With transition-state theory on ωB97M-V//r²SCAN+rVV10, we obtain for the reaction C4H12NOSi* + H2 → C4H13NOSi + H* at a full inhibitor layer of bis(dimethylamino)dimethylsilane (bound by SiMe2(NMe2)2 + H* → SiC4H12N* + C2H7N; 1.8 per nm²) on a-Al2O3 with a surface OH coverage of 7.2 per nm² (in-plane cell area 1.11 nm², pressure of the gas 10 Pa) (remark: r2SCAN+rVV10 missed its lab check on layers' densities and losses; an unconfirmed saddle; one patch of a glass that a learned potential made; the slab has a lower form; with estimated vibrations) a log10 of the net rate per site in s⁻¹ at 150 °C, ignoring competing reactions of -19.8, a log10 of the net rate per site in s⁻¹ at 250 °C, ignoring competing reactions of -14.9, a log10 of the net rate per site in s⁻¹ at 350 °C, ignoring competing reactions of -11.9 and a log10 of the net rate per site in s⁻¹ at 450 °C, ignoring competing reactions of -9.8. Calculations on Ge on Si's site next to a vacancy of Si in diamond cubic Si (Fd-3m) (charge -1, spin 3/2, about C3v symmetry, nucleus: Si with 4 Si at 2.36 to 2.37 Å, 2.37 Å from the atom with the most spin, mean of 3 alike) with r²SCAN on HSE06 geometries (remark: the ground state is unsure) yield a spin density integrated over the atom's Voronoi cell of 0.042 electrons. Calculations on Cu at the Σ11 (113)[1-10] symmetric tilt grain boundary in fcc Rh (one solute atom per 0.84 nm²) with RPBE (remark: the same calculation in r2SCAN missed its lab check) yield a segregation energy at the most stable site, relative to a substitutional site in bulk Rh (negative = favorable segregation) of -0.12 eV. Calculations on *CH3N(CH2)CH2CH2N(CH3)CH3 → *CH3N(CH2)CH2CHN(CH3)CH3 + *H on the Co/Si-terminated CoSi(100) facet with optB88-vdW//rev-vdW-DF2 (remark: not checked against measurements) yield a reaction energy relative to isolated adsorbed species, without coadsorbate interactions of 0.22 eV. With r²SCAN+rVV10//rev-vdW-DF2, we obtain for the reaction CCC(CH3)CO* → CCC(CH2)CO* + H* on Ru(10-15) (remark: the same calculation in rev-vdW-DF2 missed its lab check) an intrinsic activation energy of the surface step, from the adsorbed reactant of 0.88 eV. Calculations on gaseous Ti(NEtMe)2 (name: bis(ethylmethylamido)titanium) with ωB97M-V//ωB97X-D3(BJ) yield a cation relaxation energy (E_rearranged − E_neutral geometry) of -0.54 eV. With r²SCAN+rVV10, we obtain for a freestanding (010)-oriented monoclinic HfO2 (P21/c) thin film with a thickness of 6 cation layers (adsorbate-free (2 × 1) surface unit cell) (remark: this method missed its lab check) a cation layer 1–2 spacing change vs. bulk (layer 1 at surface, avg. of both sides) of -8.2 %, a cation layer 2–3 spacing change vs. bulk (layer 1 at surface, avg. of both sides) of 2.0 % and a cation layer 3–4 spacing change vs. bulk (layer 1 at surface, avg. of both sides) of -0.8 %. With PBEsol, we obtain for the Cu(111)/Ru(0001) (fcc/hcp) contact with 6.8 at./nm² of interfacial Cl (stacking from bottom to top, 13:12 coincidence cell, strain ≤ 1.4%, close-packed rows rotated by 16° from one crystal to the next) (remark: the same calculation in r2SCAN missed its lab check; an idealized interface) a work of separation W_sep at the weakest plane of 0.91 J m-2. Calculations on free-standing defect-free H-phase WSe2 monolayer with one Ti adatom, at 6% biaxial tensile strain (adsorbed state, relaxed) with r²SCAN+rVV10 yield a Bader charge of Ti of 1.19 e, a shortest Ti-Se distance of 2.56 Å and a shortest Ti-W distance of 2.97 Å. With a collision-limit estimate on CCSD(T)//PBE0-D3(BJ), we obtain for the gas-phase reaction TaMe4 → TaMe3 + Me (remark: not checked against measurements; a ground state's spin is unsure) a log10(k∞,max/s⁻¹) at 200 °C of -13.9, a log10(k∞,max/s⁻¹) at 300 °C of -8.3 and a log10(k∞,max/s⁻¹) at 400 °C of -4.4. With scalar-relativistic r²SCAN, we obtain for an isolated pair of neutral Sr and Bi atoms (lowest electronic state found, positive if the Bi end is positive) an electric dipole moment μ(r = 1.4 Å) of -1.81 D, an electric dipole moment μ(r = 1.5 Å) of -1.97 D, an electric dipole moment μ(r = 1.6 Å) of -1.96 D, an electric dipole moment μ(r = 1.8 Å) of -1.81 D, an electric dipole moment μ(r = 2 Å) of -3.73 D and an electric dipole moment μ(r = 2.2 Å) of -6.12 D. With HISS, we obtain for a self-trapped hole center in a-Ga2O3 (peroxide configuration, q = +2) (on atoms within a few Å of an O site at the top of the valence band, originally bonded to Ga at 1.76 Å, Ga at 1.83 Å) (remark: a learned potential made the glass; not checked against measurements, and a related check on crystals missed; a single hole may be bound too weakly; one site in one model) a correlation energy U including structural relaxation of -1.13 eV. Calculations on Li on Be's site in wurtzite BeO (P63mc) (charge -1, no free-carrier scattering, 1e20 defects/cm³) with PBEsol (partly with r²SCAN force constants) + T-matrix and Boltzmann transport (remark: the same calculation in r2SCAN missed its lab check on dopants that give free carriers; the defect's scattering is probably a little low) yield a lattice thermal conductivity perpendicular to the c axis at 300 K of 242 W/(m K) and a lattice thermal conductivity along the c axis at 300 K of 250 W/(m K). Calculations on bilayer SnSe2 in the antiparallel AbC CbA configuration (compressive normal stress of 2 GPa across the layers, letters run bottom to top, capital letters denote anions) with HSE06-D3(BJ) on r²SCAN+rVV10 geometries (remark: not checked against measurements; sensitive to the layer spacing, which this method didn't relax) yield an energy (enthalpy) change on going from AbC AcB to this stacking of 273.39 meV per unit cell. With r2SCAN, we obtain for a Zn atom (bonded to 4 O; 3.85 Å from the defect) at an O vacancy holding one H (charge +1; as H on metal; the missing O was bonded to 3 In and 1 Zn; nearest metals Zn at 1.7 Å, In at 2.2 Å, In at 2.5 Å, In at 2.6 Å and In at 3.4 Å) in amorphous InGaZnO_x (In/Ga/Zn molar ratio 3/1/2) (remark: not checked against measurements; a learned potential made the glass; includes a lasting rearrangement of the glass; without the cell's charged background, about 0.2 eV higher per unit of positive charge; with the core hole its sign may differ) a ΔEB(Zn 1s, initial state) with respect to the pristine-film Zn average of 0.43 eV and a change in the atom's initial-state Zn 1s binding energy on introducing the defect of 0.01 eV. With HSE06, we obtain for a Cu atom occupying an In lattice site in bixbyite In2O3 (charge 0, spin 1, on the In site with 6 O at a mean 2.18 Å, about S6 symmetry, nucleus: Cu with 6 O at 2.05 to 2.06 Å, part of the defect and with the most spin) a spin density integrated over the atom's Voronoi cell of 1.028 electrons, an integrated s spin density inside the atomic PAW sphere of -0.008 electrons, a local p-channel spin population (PAW-sphere projection) of -0.012 electrons and a d-projected spin magnetization within the atom's PAW sphere of 1.065 electrons.